At the HSE06 level, the Y–Y complex (Y_Al–Y_Al) in corundum (Al2O3) (lowest-energy configuration for each charge state) (remark: the supercell may bias an open shell's anisotropy; not checked against measurements) shows a minimum principal component of the elastic dipole tensor, charge state -1, Fermi level at the valence band maximum (positive for expansion) of 29.4 eV, an elastic dipole tensor, middle principal component, q = -1, E_F at VBM, positive if the defect expands the lattice of 51.6 eV and a largest eigenvalue of the defect force-dipole tensor at charge -1, with the Fermi level at the valence band edge (positive when the defect expands the lattice) of 60.1 eV.

According to r2SCAN+rVV10, a surface Zn atom (bonded to 3 O, and to O of the adsorbate; 1.4 Å below the adsorbate-free surface's top heavy atom) beside the adsorbed product of the step O-GaMe2* + H2O → O-GaMe(OH)* + CH4 (earlier: GaMe3 binds at O-H and loses Me as CH4) on hydroxylated (0001) surface of wurtzite ZnO with 5.6 bridging OH groups per nm² (adsorbed at a surface density of 0.92 × 10¹⁴ per cm²) (remark: the slab has an unscreened polarization field; the product may have lower forms) has a d_min(Zn–O) of 1.93 Å, a largest bonded Zn–O distance of 1.97 Å and an interatomic distance of the Zn-O bond (substrate to adsorbate) of 2.01 Å.

At the r2SCAN level, antipolar orthorhombic Pbca Hf0.5Zr0.5O2 with a strontium cation fraction of 6.25% and a compensating oxygen-vacancy concentration of 3.12% of O sites (coherent with the (001) plane of the polar phase at +2% biaxial strain, in its own most stable orientation, one SQS supercell (Hf15Zr15Sr2O62)) (remark: not checked against measurements) shows a total energy difference with respect to the Pca2_1 ferroelectric film of -32.2 meV per formula unit.

At the PBEsol on r2SCAN+rVV10 geometries level, a vacuum-separated Hf0.5Zr0.5O2 (100) slab containing 8 cation planes and constructed from the nonpolar orthorhombic structure (space group Pbcn) (indices based on a 4.9 × 5.7 × 5.2 Å unit cell, layered Hf/Zr ordering, bare surfaces) (remark: not checked against measurements; it may have no barrier to the lower form; only metastable) shows a surface formation energy (mean of both faces) of 1.86 J/m2, an E − E(bulk monoclinic P21/c) of 576.1 meV per cation and a size of the vacuum-level shift from one face to the other of 0.00 eV.

According to r2SCAN ΔSCF, S on O's site in β-Ga2O3 (C2/m) (charge +4, on the O site with 3 Ga at 1.84 to 1.94 Å, atom: Ga with 4 O at 1.86 to 2.06 Å and 1 S at 2.39 Å, 2.3 Å from the defect) (remark: such values missed their lab check, which had only other elements; metastable, as the same atoms form a lower defect) has a Ga 2p XPS chemical shift vs. the equivalent site in the defect-free crystal of 2.06 eV, a Ga 2p core-level shift with respect to the site-averaged pristine bulk value of 2.01 eV, a Ga 2p BE shift due to initial-state effects, relative to the same lattice site in the pristine bulk of 2.31 eV and a final-state contribution to the Ga 2p core-level shift relative to the same site in the perfect crystal of -0.25 eV.

According to r2SCAN, the Ga–C complex (Ga_Al–C_N) in AlN (lowest-energy configuration for each charge state) (remark: not checked against measurements) has a minimum principal component of the elastic dipole tensor, charge state -1, Fermi level at the valence band maximum (positive for expansion) of 1.8 eV, an elastic dipole tensor, middle principal component, q = -1, E_F at VBM, positive if the defect expands the lattice of 11.8 eV and a largest eigenvalue of the defect force-dipole tensor at charge -1, with the Fermi level at the valence band edge (positive when the defect expands the lattice) of 11.8 eV.

At the HSE06 ΔSCF on r2SCAN geometries level, an O atom (neighbours Ga at 1.86 Å (which has 5 O), In at 2.15 Å (6 O), In at 2.15 Å (6 O), In at 2.27 Å (6 O)) in a-In-Ga-O (cation ratio In:Ga = 3:1) (defect-free, melt-quenched sample 6) (remark: not checked against measurements; a learned potential made the glass) shows an O 1s core-level binding energy shift relative to the O average in the defect-free film of 0.18 eV.

According to RPBE, an As dangling-bond defect (Ga2In back-bonded) in the near-interface region of the Al2O3/In0.5Ga0.5As(110) stack (1.0 Å into the In0.5Ga0.5As from interface 1, the upper (110) face of In0.5Ga0.5As against Al2O3, total charge 0, reaction: among the atoms of As• + HF, a step that breaks As-H and forms As-H) (remark: one path at one site in one model; a more direct path may be much lower; not checked against measurements) has a saddle-point energy relative to the neutral dangling bond and HF at infinite separation of 1.23 eV.

At the HSE06 level, the Si–N complex (Si_Y–N_O) in cubic Y2O3 (charge -1, spin 1/2, on the Y site with 6 O at a mean 2.28 Å, about C1 symmetry, nucleus: Y with 6 O at 2.22 to 2.78 Å, 3.89 Å from the atom with the most spin) (remark: hardly checked against measurements for such a metal; this charge is never the stable one; the orbital term is left out, and may be large; the isotropic part lacks core polarization) shows a ⁸⁹Y HFC principal value (smallest in magnitude) of -61.4 MHz, a ⁸⁹Y hyperfine A-tensor eigenvalue of second-largest magnitude of -63.2 MHz and a ⁸⁹Y hyperfine A-tensor eigenvalue of largest magnitude of -78.0 MHz.

According to r2SCAN+rVV10, TaCl5 adsorbed on aminated monoclinic HfO2 (001) with surface densities of 3.8 bridging NH2 and 3.8 bridging OH per nm² (molecular adsorption, coverage 0.95 nm⁻²) (remark: not checked against measurements; partly dissociated, with a bond stretched by over 18%; the surface is metastable, as it has a lower form) has an E_slab+ads − E_slab − E_ads,free of -1.97 eV.

According to rev-vdW-DF2//r2SCAN+rVV10, the reaction 1/2 O2(g) → O(surface) on initially bare 4H-SiC(11-20), after adsorbing 7.5 O per nm² (1.07 nm² cell) (remark: r2SCAN+rVV10 missed its lab check on metals; a rebuilt layer, which a real surface needn't reach) has a mean energy change of the reaction on going from zero to this coverage of -4.28 eV and an average reaction energy from 3.7 per nm² to this coverage of -4.53 eV.

According to r2SCAN+rVV10, the reaction CH3* + H* → CH4(g) (recombinative desorption) at two neighbouring top atoms (Ga-CH3 and Ga-H) on otherwise H-covered Al0.5Ga0.5N(0001) (H on three top atoms in four, 1.02 nm² cell) (remark: one random arrangement of the alloy) has an out-of-plane dipole moment change per cell from the starting surface to the transition state (outward positive) of 0.20 e Å and a reaction-induced change in the cell's outward surface dipole, with any gaseous byproduct removed, relative to the surface before the step of -0.03 e Å.

At the DD-r2SCAN level, substitutional Ir on the Ga site (Ir_Ga) in GaN (lowest-energy configuration for each charge state) (remark: not checked against measurements) shows a minimum principal component of the elastic dipole tensor, charge state +1, Fermi level at the valence band maximum (positive for expansion) of -0.3 eV, an elastic dipole tensor, middle principal component, q = +1, E_F at VBM, positive if the defect expands the lattice of 4.9 eV and a largest eigenvalue of the defect force-dipole tensor at charge +1, with the Fermi level at the valence band edge (positive when the defect expands the lattice) of 11.6 eV.

According to HSE06 on r2SCAN geometries, an O atom (neighbours Ga at 1.84 Å (which has 4 O), Ga at 1.92 Å (3 O), Zn at 1.98 Å (5 O); 2.86 Å from the defect) at an O vacancy holding one H (charge -1; as H on metal; the missing O was bonded to 1 Ga and 2 Zn; nearest metals Ga at 1.6 Å, Zn at 1.7 Å, Zn at 2.3 Å, Zn at 3.1 Å and Zn at 3.2 Å) in amorphous phase of In-Ga-Zn-O with 1:1:4 cation stoichiometry (remark: such values missed their lab check; a learned potential made the glass; metals trap two of the electrons, and in HSE06 such forms are almost never as stable as charge +1) has a ¹⁷O quadrupolar coupling constant C_Q of 4.86 MHz and a η (EFG) of 0.75.

According to rev-vdW-DF2, the reaction BH3* → BH2* + H* on Mo(321) precovered with 7.2 Cl per nm² (1.11 nm² cell) (remark: this method missed its lab check on clean surfaces' barriers; the layer rearranges into a higher form than its reference, and a lower one may exist) has an E_TS − E_IS, with the adsorbed reactant as initial state of 0.00 eV, an E_a,rev (from separately adsorbed products) of 0.52 eV and a difference in gas-referenced transition-state energy between the covered and clean surfaces (covered − clean) of 0.50 eV.

According to RPBE//rev-vdW-DF2, SiH3Cl* → SiH3* + Cl* on tetragonal MoSi2(112), Si-terminated, 9.7 CO nm⁻² precoverage (supercell area of 1.24 nm²) (remark: the layer has a lower arrangement that the search missed; the surface itself rearranges; counts from the reactant's rearranged layer; the top may be too high, as its layer is in a higher form than the reactant's; may include a further rebuilding of the surface; only an estimate, as no saddle converged; it binds differently on the clean surface) has a difference in gas-referenced transition-state energy between the covered and clean surfaces (covered − clean) of 2.58 eV.

According to RPBE on rescaled rev-vdW-DF2 geometries, Rh in place of one Cu atom 2.1 Å below the Cu(111) surface (remark: the same calculation in rev-vdW-DF2 missed its lab check on pure metals) has a substitution energy E_sub (Rh on the Cu site, elemental solid reference states) of 0.03 eV and an energy of segregation from the corresponding site 4.1 Å deep to this site (negative if favorable) of 0.15 eV.

At the r2SCAN ΔSCF on HSE06 geometries level, an O atom (bonded to 3 Al at 1.79 to 1.86 Å; 2.7 Å from the defect's centre; 1.2 Å into the amorphous Al2O3 from the interface) at an O vacancy (charge 0; 1.1 Å into the amorphous In3GaZn2O8 from the interface) in a stack of bilayer of a-Al2O3 on top of a-In3GaZn2O8 (remark: atoms' shifts narrowly missed their lab check; one small model of the interface; includes a wider rearrangement of the stack; atoms move off their sites) shows an O 1s core-level shift with respect to the mean binding energy in the interior of a-Al2O3 without the defect of 0.47 eV.

According to r2SCAN+rVV10, a polar Pca2_1 Hf0.5Zr0.5O2(001) slab between the Ti faces of two TiN(111) electrodes shorted together (8 cation planes thick, ordered alloy, rock-salt TiN strained to fit the film, abrupt single-domain model, polarization counted from cubic fluorite, polarized from bottom to top, with one added H atom between cation planes 6 and 7 from the bottom, one per 79 Å², neutral cell, planes counted from the interface that the polarization points away from) (remark: not checked against measurements; the film became distorted at an interface) has a g(E_F) for cation layer 1 of 0.23 per eV per cation, a g(E_F) for cation layer 2 of 0.014 per eV per cation, a g(E_F) for cation layer 3 of 0.0021 per eV per cation, a g(E_F) for cation layer 4 of 0.00057 per eV per cation, a g(E_F) for cation layer 5 of 0.0029 per eV per cation and a g(E_F) for cation layer 6 of 0.033 per eV per cation.

According to PBEsol, the band of the rock of CH3 bonded to N (mixed with the antisymmetric deformation of CH3 bonded to N; the highest in wavenumber of 3 such; 3 modes per cell) at the reacting site after the step O-H* + Hf(NMe2)4 → O-Hf(NMe2)3* + HNMe2 on β-Si3N4(0001) with 6.0 OH and 6.0 NH per nm² (1.5 nm² cell) (remark: not checked against measurements; the product may have lower forms) has an IR intensity per cell with the field normal to the surface of 16 km/mol.

According to r2SCAN+rVV10//rev-vdW-DF2, the sublimation 1/2 Fe2(C9H20N3)2(hmds)2(s) → FeC15H38N4Si2(g) (C9H20N3 has SMILES CCN(CC)C(=[N-])N(CC)CC) (molecular crystal, space group P-1, Z = 2 in the primitive cell) (remark: the same calculation in rev-vdW-DF2 missed its lab check on differences between like compounds; the crystal's bond lengths may be wrong, to judge by measurements) has a ΔE_sub (static, no vibrations) of 252.6 kJ/mol and a Δ_subH at 298 K (approximated by static Δ_subE − 2RT) of 247.6 kJ/mol.

According to rev-vdW-DF2, adsorbed IrCl(CO)3 on Ir(111) with preadsorbed Cl at 6.8 atoms/nm² (supercell area of 1.03 nm²) (remark: this method missed its lab check on clean surfaces) has a chemisorption or physisorption energy (negative if bound) of -1.72 eV.

According to ωB97X-D3(BJ), ScCl3 + SiF4 → ScCl2F + SiClF3 (gas-phase ligand exchange) has a reaction entropy change ΔS at 298 K and a pressure of 1 bar of 22.3 J/(mol K) and a zero-point energy correction to the reaction enthalpy of -1.5 kJ/mol.

According to r2SCAN, an O atom (bonded to 1 Ga and 3 Zn; 3.07 Å from the defect) at interstitial H (charge -1; as H on metal; nearest metals Zn at 1.7 Å, In at 2.0 Å, In at 2.8 Å, Zn at 3.1 Å and Ga at 3.4 Å) in amorphous In-Ga-Zn oxide (In:Ga:Zn = 1:1:2) (remark: not checked against measurements; a learned potential made the glass; usually not the lowest form at this charge; without the cell's charged background, about 0.2 eV higher per unit of positive charge; with the core hole its sign may differ) has an O 1s XPS binding energy shift (initial-state approximation) referenced to the mean of all O sites in the defect-free film of 0.19 eV and an initial-state ΔBE(O 1s) vs. the same atom without the defect of -0.20 eV.